We ran DFT-r2SCAN on LiNd<sub>6</sub>O<sub>4</sub>(BO<sub>3</sub>)<sub>3</sub>F<sub>2</sub> (C2/c) and found that its V<sub>zz</sub>(Li) is -0.199 ×10²¹ V/m², its Li quadrupolar asymmetry parameter η<sub>Q</sub> is 0.92, its magnitude of C<sub>Q</sub>(Li) is 0.192 MHz, its highest nuclear quadrupole resonance frequency of lithium is 0.109 MHz, its V<sub>zz</sub>(F) is -1.94 ×10²¹ V/m² and its F quadrupolar asymmetry parameter η<sub>Q</sub> is 0.12. When YSc<sub>4</sub>S<sub>4</sub> (C2/m) is calculated with DFT-r2SCAN, the unscreened plasma frequency is 2.98 eV, the Fermi-surface rms average of v<sub>F</sub> is 3.52 ×10⁵ m/s, the product of electrical resistivity ρ and carrier mean free path λ is 21.3 ×10⁻¹⁶ Ω m², the ħω_p,min is 2.57 eV, the ω<sub>p</sub>,max is 3.45 eV and the ρλ along the most favorable axis is 18.1 ×10⁻¹⁶ Ω m². We ran DFT-r2SCAN on Ca<sub>2</sub>ZrTiO<sub>6</sub> (P2<sub>1</sub>/c) and found that its V<sub>zz</sub>(Ca) is -2.28 ×10²¹ V/m², its Ca quadrupolar asymmetry parameter η<sub>Q</sub> is 0.11, its magnitude of C<sub>Q</sub>(Ca) is 2.25 MHz, its highest nuclear quadrupole resonance frequency of calcium is 0.481 MHz, its V<sub>zz</sub>(Zr) is 1.70 ×10²¹ V/m² and its Zr quadrupolar asymmetry parameter η<sub>Q</sub> is 0.94. When SrPt<sub>5</sub>Sb<sub>2</sub> (Immm) is calculated with DFT-r2SCAN, the bare intraband plasma frequency ħω_p is 3.60 eV, the minimum principal-axis bare plasma energy ħω_p,min is 3.37 eV, the lowest-energy plasmon is 12.47 eV, the plasmonic FOM (−Re ε/Im ε) at 633 nm is 0.25, the solar absorptivity of the opaque material is 41 % and the visible light transmittance of a 10 nm film is 30 %.